Q: What does HSE06 give for the point defect P_C in C₂SSiTi₄ [No. 187] (1 out of 8)?
A: The density of states within about 0.4 eV of the Fermi level is 0.295 states/eV per atom.

Q: What does r2SCAN+SOC give for the point defect As_N in Ba₆NPd [No. 148] (1 out of 4)?
A: The density of states within about 0.4 eV of the Fermi level is 0.955 states/eV per atom.